DFT results

EV93 predicts that cadmium at the lithium position in LiThNSe in R-3m, #166 (1 of 8 replaced) (remark: doubtful) has a net spin moment of the cell of 0.998 μB. HSE06 predicts that the (001) surface of SrCuS2 in Cmcm (9.0 Å film) has an electron affinity of 3.92 eV. PBEsol gives the (10-10) surface of Ta2RuAl3 in P63/mmc, #194 (film 4.4 angstroms in thickness) a work function of 4.02 eV. SOGGA gives Sc5Ag4Zn in P4/mmm, #123 (remark: doubtful: it includes the strain energy of another functional's geometry) a formation energy of -0.29 eV per atom. PBEsol+DMFT gives silver at the iridium position in Ti4MnIr in P4/mmm, #123 (1 of 4 replaced) a largest lasting moment of a d shell in the paramagnet of 0.742 μB and a largest instantaneous moment of a d shell of 2.055 μB. r2SCAN-L predicts that TaMoN in P4/nmm, #129 has a density of states within about 0.4 eV of the Fermi level of 0.245 states/eV per atom. HSE06 gives the (11-20) surface of BaMgAsH in P3m1, #156 (film 6.8 angstroms in thickness) an ionization potential of 4.43 eV. rev-vdW-DF2 gives an ultrathin sheet of HgIrCl6 in C2, #5 (1-layer) (remark: doubtful: the average over energy may be far from the value at the Fermi level itself, and can even change the other way) a density of states within about 0.2 eV of the Fermi level of 0.811 states/eV per atom. vdW-DF-C09 predicts that LuGaB2O5N in P1, #1 (dopants on mutually distant sites) has a net spin moment of the cell of 2 μB and a largest spin moment on one atom of 0.685 μB. PBEsol predicts that ruthenium at the iron position in Zr3Fe in Cmcm, #63 (1 of 6 replaced) has a density of states within about 0.4 eV of the Fermi level of 1.221 states/eV per atom. r²SCAN gives TiMo2Si3Ge3 in C2, #5 a density of states within about 0.4 eV of the Fermi level of 0.345 states/eV per atom and an energy of mixing from TiMo2Ge6 and TiMo2Si6 in the C222 structure of 30.46 meV/atom. PBEsol gives the (001) surface of ZrNbSb in I4/mmm, #139 (film 14.9 angstroms in thickness) a density of states within about 0.2 eV of the Fermi level of 0.632 states/eV per atom.